DFT results

[HSE] GeSiN2O (Pmm2), sulfur incorporated on the nitrogen sublattice (next to 1 Ge and 2 Si), 1 in 16: energy of substitution = 2.50 eV
[HSE] GaAl3Sb4 (Pm), indium incorporated on the gallium sublattice, 1 in 4 (remark: doubtful: it includes the strain energy of another functional's geometry): energy of substitution = 0.07 eV
[HSE] UOS (P4/nmm), bromine incorporated on the sulfur sublattice, 1 in 8 (remark: doubtful: it includes the strain energy of another functional's geometry): energy of substitution = 0.57 eV
[r2SCAN+SOC] Mg4Au5Cu (P4/mmm), cadmium incorporated on the magnesium sublattice (8-fold site), 1 in 16 (remark: doubtful: it includes the strain energy of another functional's geometry): energy of substitution = 0.81 eV